DFT results

Ag3TaS4 (110) (Pmn21) / r2SCAN+rVV10 / surface energy σ 0.3 J m⁻²
Ti6PbTe (Pm-3), (111) surface / r2SCAN+rVV10 / surface energy σ 1.6 J m⁻²
La6Mg23Si (110) (Fm-3m) / r²SCAN / surface energy σ 0.9 J m⁻²
Cs2Te2S (101) (Cc) / r2SCAN+rVV10 / surface energy σ 0.3 J m⁻²
Mg2Ge5N8 (310) (P21/m) / r²SCAN / surface energy σ 1.7 J m⁻²
Pd6HfO8 (Fm-3m), (331) surface / r²SCAN (remark: may be polar) / surface energy σ 1.3 J m⁻²
KV4O10F (100) (Cmc21) / r²SCAN / surface energy σ 0.2 J m⁻²
pyrochlore Tb2Hf2O7 (110) / r²SCAN / surface energy σ 1.5 J m⁻²
ScTaN2 (20-21) (P63/mmc) / r²SCAN / surface energy σ 2.5 J m⁻²
Ba2AgP (111) (Fm-3m) / r2SCAN+rVV10 (remark: may be polar) / surface energy σ 0.7 J m⁻²
Sn3TeS5 (103) (I212121) / r2SCAN+rVV10 / surface energy σ 0.4 J m⁻²
Bi9Sb4As3 (R-3m), (02-21) surface / r2SCAN+rVV10 / surface energy σ 0.4 J m⁻²
Sr3LaO4 (110) (Pm-3m) / GGA-PBEsol / surface energy σ 0.8 J m⁻²
Ac5Pb3Ge (10-10) (P63/mcm) / r²SCAN / surface energy σ 0.7 J m⁻²
LiZr3TaN6 (11-1) (C2) / r²SCAN / surface energy σ 1.1 J m⁻²
hexagonal YGaO3 (P63cm), (10-10) surface / r²SCAN / surface energy σ 1.1 J m⁻²
Ta3N (103) (Immm) / r2SCAN+rVV10 / surface energy σ 2.9 J m⁻²
Ge3P5 (101) (Cm) / r²SCAN (remark: may be polar) / surface energy σ 0.2 J m⁻²
AgBiO2 (001) (Pca21) / r2SCAN+rVV10 / surface energy σ 0.7 J m⁻²
Sr2TiTaO6 (I4/m), (110) surface / r2SCAN+D3 / surface energy σ 1.6 J m⁻²
InSi4P (110) (C2) / r²SCAN (remark: may be polar) / surface energy σ 0.7 J m⁻²
La14Ti12O45 (01-11) (P-3) / r²SCAN / surface energy σ 1.2 J m⁻²
Cs2Li2HfO4 (10-1) (C2/m) / r²SCAN / surface energy σ 0.5 J m⁻²
NaLiMgSiS4 (101) (Pc) / r2SCAN+rVV10 / surface energy σ 0.5 J m⁻²
Cs2AlTi2BO8 (001) (Pna21) / r²SCAN (remark: may be polar) / surface energy σ 0.8 J m⁻²
LiGaGe2Si5As2 (2-1-17) (P31m) / r2SCAN+rVV10 (remark: perhaps lowered by a distortion) / surface energy σ 1.2 J m⁻²
bismuth pyrotitanate (Bi2Ti2O7) (P31), (01-14) slab / r²SCAN / surface energy σ 0.7 J m⁻²
Pd5AgHg2 (102) (P4/mmm) / r²SCAN / surface energy σ 1.3 J m⁻²
TaReB (121) (Ima2) / r²SCAN / surface energy σ 3.1 J m⁻²
Sn4O3S (12-32) (R3) / r2SCAN+rVV10 / surface energy σ 0.4 J m⁻²
CdIn (P4/mmm), (201) surface / r2SCAN+rVV10 / surface energy σ 0.6 J m⁻²
K4ZnSeS2 (P-1), (010) surface / r²SCAN / surface energy σ 0.3 J m⁻²